Calculated properties

HSE06 on r2SCAN+rVV10 geometries gives an unsupported 8-cation-layer (101) slab cleaved from ferroelectric o-ZrO2 (Pca21) (polar axis c, with 3 × (O replaced by NH) on each face per 37 Å² cell) (remark: not checked against measurements; it may have no barrier to the lower form; sensitive to the arrangement of H; only metastable) a vacuum level of the positively polarized surface relative to the negatively polarized surface of -1.68 eV.